{"formula": "surface-hydroxylated m-HfO₂(001) (7.6 OH_br/nm²)", "case": "Cl atom (bonded to Hf of the surface; accepting an H bond from O) of reacted AlCl3 (split into AlCl2 (on Hf and O) and Cl (on Hf)), adsorption density 0.95 nm⁻²", "xc": "PBEsol ΔSCF on r2SCAN+rVV10 geometries", "remark": "its lab check passed, but had no case like this; other products may be lower", "EB(Cl 2p3/2) (adsorbate-free surface E_vac = 0, calibrated to one experimental line) [eV]": 202.73}
{"formula": "clean Pt(111) surface", "case": "Cl atom (in ClH2Si; bonded to Si, and to Pt of the surface) of the adsorbed product of the step SiH2Cl2 → SiH2Cl* + Cl*, adsorption density 0.94 nm⁻²", "xc": "r2SCAN ΔSCF on r2SCAN+rVV10 geometries", "remark": "its lab check passed, but had no case like this; the program warned about the relaxation's electronic state; the product may have lower forms", "binding energy of the Cl 2p3/2 photoemission line (zero at the Fermi level, calibrated using one measured line) [eV]": 198.63}